Computed values

Formula  Case  Functional  Remark  Result
O_i in amorphous InGaZnO4 with a low mass density of 4.75 g/cm³  site relaxing to an O–O peroxide dimer in the 0 charge state, with neighbors Zn at 1.92 Å and In at 2.20 Å on one end, two In at 2.14 and 2.31 Å on the other  r²SCAN  a learned potential made the glass; not checked against measurements, and a related check on crystals missed; a single hole may be bound too weakly; one site in one model; includes a lasting rearrangement of the glass  effective electron–electron correlation energy U -0.66 eV
V_O near the a-HfO2/1L-WSe2 interface  d = 1.5 Å from interface 2 into a-HfO2, local coordination 3 × Hf  HSE06+D3(BJ)  one site in one model; a nearby site is lower; a lower state of another sort isn't counted; a lower structure may be missing; this method missed its lab check  U_eff (q = +1) 0.01 eV
interstitial H near the interface of nitrided SiO2 on the polar faces of 4H-SiC  4.9 Å into the 4H-SiC from interface 1, the Si face, (0001), of 4H-SiC against nitrided SiO2, bonded to 1 C + 1 Si at charge +1, bonded to 4 Si at charge -1  r²SCAN  one site in one model; its depth differs with its charge; the same calculation in HSE06 missed its lab check  U_eff (q = 0) -1.10 eV
interstitial O in a non-crystalline In-Ga-Zn mixed oxide (In:Ga:Zn = 3:1:1 by moles of metal)  at a site where it rests at charge 0 as a peroxide ion, with O bonded to Ga at 1.95 Å, Zn at 2.14 Å, In at 2.30 Å, and O bonded to Zn at 2.09 Å, In at 2.26 Å, In at 2.43 Å  HISS  a learned potential made the glass; not checked against measurements, and a related check on crystals missed; a single hole may be bound too weakly; one site in one model; includes a lasting rearrangement of the glass  effective electron–electron correlation energy U -0.64 eV